Computed values

Within BEEF-vdW, rhombohedral BN5Sr2 (R-3m, #166) (compare: mixture) is found to have a formation energy in BEEF-vdW of -0.724 eV per atom, a spread of the formation energy over BEEF-vdW's ensemble of 0.167 eV per atom, a spread of the energy above the mixture of its competing phases of 76 meV per atom and a share of the ensemble in which it lies below the mixture of its competing phases of 70 %.